Computed values

amorphous phase of In-Ga-Zn-O with 2:2:1 cation stoichiometry, In atom (bonded to 6 O; 3.58 Å from the defect) at interstitial H (charge -1; as H on metal; nearest metals In at 1.8 Å, In at 2.1 Å, Ga at 3.3 Å, Zn at 3.4 Å and In at 3.6 Å); HSE06 on r2SCAN geometries (remark: such values missed their lab check, which had only other elements; a learned potential made the glass; usually not the lowest form at this charge); ¹¹⁵In quadrupolar coupling constant C_Q: -271 MHz
amorphous In-Ga-Zn oxide (In:Ga:Zn = 5:1:3), In atom (bonded to 5 O; 2.66 Å from the defect) at an O vacancy holding one H (charge +1; as H on metal; the missing O was bonded to 3 In and 1 Zn; nearest metals In at 2.0 Å, In at 2.2 Å, Zn at 2.2 Å, In at 2.7 Å and In at 3.5 Å); LAK on r2SCAN geometries (remark: such values missed their lab check, which had only other elements; a learned potential made the glass); ¹¹⁵In quadrupolar coupling constant C_Q: -45 MHz
amorphous InGaZnO4, In atom (with a share of the trapped electrons; neighbours O at 2.10, 2.30 and 2.34 Å; nearest metal In at 2.82 Å; 2.56 Å from the defect) at interstitial H (charge -1; as a hydroxyl; nearest metals In at 2.5 Å, In at 2.5 Å, In at 2.6 Å, Zn at 2.9 Å and Ga at 3.1 Å); r2SCAN meta-GGA (remark: such values missed their lab check, which had only other elements; a learned potential made the glass; metals trap two of the electrons, and in HSE06 such forms are almost never as stable as charge +1; includes a lasting rearrangement of the glass); ¹¹⁵In quadrupolar coupling constant C_Q: -400 MHz; electric field gradient asymmetry parameter: 0.15
indium gallium oxide (amorphous, 3 In per 1 Ga), In atom (bonded to 5 O and 1 H; to 6 O without the defect; 2.06 Å from the defect) at an O vacancy holding one H (charge +1; as H on metal; the missing O was bonded to 1 In and 2 Ga; nearest metals Ga at 1.8 Å, Ga at 2.2 Å, In at 2.3 Å, In at 3.2 Å and Ga at 3.2 Å); LAK on r2SCAN geometries (remark: such values missed their lab check, which had only other elements; a learned potential made the glass); ¹¹⁵In quadrupolar coupling constant C_Q: 193 MHz
amorphous In-Zn oxide (In:Zn = 1:2), In atom (bonded to 6 O; 3.66 Å from the defect) at an O vacancy holding one H (charge +1; as H on metal; the missing O was bonded to 2 In and 2 Zn; nearest metals Zn at 1.9 Å, In at 2.1 Å, In at 2.3 Å, Zn at 2.9 Å and Zn at 3.5 Å); HSE06 on r2SCAN geometries (remark: such values missed their lab check, which had only other elements; a learned potential made the glass); ¹¹⁵In quadrupolar coupling constant C_Q: 294 MHz
amorphous phase of In-Ga-Zn-O with 2:1:1 cation stoichiometry, In atom (bonded to 5 O; 3.83 Å from the defect) at an O vacancy (charge +2; the missing O was bonded to 2 In and 1 Ga; nearest metals In at 2.2 Å, Ga at 2.7 Å, Zn at 2.7 Å, In at 2.7 Å and Zn at 3.0 Å); LAK on r2SCAN geometries (remark: such values missed their lab check, which had only other elements; a learned potential made the glass); ¹¹⁵In quadrupolar coupling constant C_Q: -291 MHz
amorphous phase of In-Ga-Zn-O with 4:1:1 cation stoichiometry, In atom (neighbours O at 2.11, 2.17, 2.25, 2.25 and 2.38 Å; H at 1.87 Å; nearest metal In at 3.23 Å; 1.8 Å from the defect) at an O vacancy holding one H (charge -1; as H on metal; the missing O was bonded to 4 In; nearest metals In at 1.8 Å, In at 2.0 Å, In at 2.6 Å, In at 2.8 Å and In at 3.4 Å); r2SCAN meta-GGA (remark: such values missed their lab check, which had only other elements; a learned potential made the glass; it may ionize in a larger cell; metals trap two of the electrons, and in HSE06 such forms are almost never as stable as charge +1); ¹¹⁵In quadrupolar coupling constant C_Q: -251 MHz; electric field gradient asymmetry parameter: 0.12
amorphous In-Ga-Zn oxide (In:Ga:Zn = 3:1:2), In atom (with a share of the trapped electrons; neighbours O at 2.07, 2.13, 2.27 and 2.34 Å; nearest metal In at 2.97 Å; 1.72 Å from the defect) at an O vacancy (charge 0; the missing O was bonded to 4 In; nearest metals In at 1.7 Å, In at 2.1 Å, In at 2.2 Å, In at 2.4 Å and Ga at 3.4 Å); r2SCAN meta-GGA (remark: such values missed their lab check, which had only other elements; a learned potential made the glass; includes a lasting rearrangement of the glass; the sign means little, as η is near 1); ¹¹⁵In quadrupolar coupling constant C_Q: -294 MHz; electric field gradient asymmetry parameter: 0.96
amorphous phase of In-Ga-Zn-O with 1:2:1 cation stoichiometry, In atom (bonded to 6 O; 3.85 Å from the defect) at an O vacancy holding two H (charge 0; as two H on metals; the missing O was bonded to 3 In; nearest metals In at 2.1 Å, In at 2.1 Å, In at 2.1 Å, Ga at 3.2 Å and Zn at 3.7 Å); LAK on r2SCAN geometries (remark: such values missed their lab check, which had only other elements; a learned potential made the glass); ¹¹⁵In quadrupolar coupling constant C_Q: -398 MHz
amorphous phase of In-Ga-Zn-O with 1:1:2 cation stoichiometry, In atom (bonded to 5 O and 1 H; to 5 O without the defect; 1.97 Å from the defect) at interstitial H (charge -1; as H on metal; nearest metals Zn at 1.5 Å, In at 2.0 Å, In at 3.3 Å, Zn at 3.6 Å and In at 3.7 Å); r2SCAN meta-GGA (remark: such values missed their lab check, which had only other elements; a learned potential made the glass; usually not the lowest form at this charge; includes a lasting rearrangement of the glass); ¹¹⁵In quadrupolar coupling constant C_Q: 277 MHz; electric field gradient asymmetry parameter: 0.17
amorphous phase of In-Ga-Zn-O with 3:2:1 cation stoichiometry, In atom (bonded to 6 O at 2.17 to 2.29 Å), pristine, quenched model 1; LAK on r2SCAN geometries (remark: such values missed their lab check, which had only other elements; a learned potential made the glass; the sign means little, as η is near 1); ¹¹⁵In quadrupolar coupling constant C_Q: 79 MHz
amorphous phase of In-Ga-Zn-O with 5:1:6 cation stoichiometry, In atom (bonded to 5 O at 2.07 to 2.20 Å), pristine, quenched model 2; HSE06 on r2SCAN geometries (remark: such values missed their lab check, which had only other elements; a learned potential made the glass); ¹¹⁵In quadrupolar coupling constant C_Q: 221 MHz